Simulation summary

[r²SCAN+rVV10] Pm3̄m TbZn(110) grown on R3̄ Pd₂₀Te₇(112̄0): separation work = 3.16 J/m^2, shortest nearest-neighbor distance across the interface = 2.44 angstrom, CPD = -1.14 eV
[r²SCAN+rVV10] Cmcm ScGe₂(010) grown on P4̄2₁c Pd₄Se(001): separation work = 3.94 J/m^2, shortest nearest-neighbor distance across the interface = 2.47 angstrom, CPD = 0.361 eV
[r²SCAN+rVV10 with HSE06 band edges] vertical ZrNI/MoTeSe heterostructure of monolayers (remark: this method failed a lab check: barrier for holes): hole barrier from MoTeSe into ZrNI = -0.368 eV
[r²SCAN+rVV10] R3̄m PtCoO₂(0001) grown on P4/mmm NbIr(101): separation work = 6.60 J/m^2, shortest nearest-neighbor distance across the interface = 2.69 angstrom, CPD = 0.876 eV
[r²SCAN+rVV10] vertical PtSTe/Mo₀.₇₅W₀.₂₅S₂ heterostructure of monolayers: areal binding energy = 16.2 meV/Å^2, interlayer separation = 3.64 angstrom, interfacial dipole step ΔV = -0.128 eV
[r²SCAN+rVV10] Fm3̄m Ag(110) grown on P6₃/mmc Os(101̄1), lattice match 4: separation work = 2.87 J/m^2, shortest nearest-neighbor distance across the interface = 2.70 angstrom, CPD = -1.18 eV
[r²SCAN with hybrid band edges] GaN/Si₀.₆Zr₀.₄O₂ interface (remark: a learned potential made the glass; this method failed a lab check: barrier for electrons): electron barrier from GaN into Si₀.₆Zr₀.₄O₂ = 2.94 eV
[dielectric-dependent PBE0] amorphous Si0.7Sc0.3O1.85 on GaN (remark: a learned potential made the glass): calculated electronic band gap of the insulating layer = 8.25 eV